According to r²SCAN, InLa3O3 (#12) has a compression modulus of 77 GPa.
At the r2SCAN+rVV10 level, SnHgK2Se4 (#121) shows a compression modulus of 26 GPa.
At the r2SCAN+rVV10 level, cubic SrCl2 shows a compression modulus of 40 GPa. Experiment gives SrCl2 (Fm-3m) a bulk modulus of 34.3 GPa.
According to r²SCAN, CaRuRhP2 (I-4m2) has a compression modulus of 124 GPa.